Calculations on In diffusion along the Σ7 (21-30)[0001] symmetric tilt grain boundary in hcp Ru with RPBE (remark: the same calculation in r2SCAN missed its lab check) yield a substitutional In energy relative to the most stable In site there of 0.00 eV, a ΔE(In_Ru–V_Ru) vs. the lowest-energy In configuration there of 0.87 eV and a ΔE_int for In (interstitial or interstitialcy, relative to the most stable In state there) of 1.00 eV. Calculations on In diffusion along the Σ11 (113)[1-10] symmetric tilt grain boundary in fcc Rh with PBEsol (remark: the same calculation in r2SCAN missed its lab check) yield a substitutional In energy relative to the most stable In site there of 0.00 eV and a ΔE(In_Rh–V_Rh) vs. the lowest-energy In configuration there of 1.13 eV. Calculations on In diffusion along the coincidence interface between Ru (0001) and the Ti-terminated (111) face of TiN (16:13 supercell match, relative rotation 13.9°, with the strain (0.3% and 0.3%) applied to TiN) with PBEsol (remark: the same calculation in r2SCAN missed its lab check; an idealized interface) yield a substitutional In energy relative to the most stable In site there of 0.00 eV and a ΔE(In_Ru–V_Ru) vs. the lowest-energy In configuration there of 1.46 eV. Calculations on In diffusion along the Σ11 (113)[1-10] symmetric tilt grain boundary in fcc Ir with RPBE (remark: the same calculation in r2SCAN missed its lab check) yield a substitutional In energy relative to the most stable In site there of 0.00 eV and a ΔE(In_Ir–V_Ir) vs. the lowest-energy In configuration there of 0.51 eV.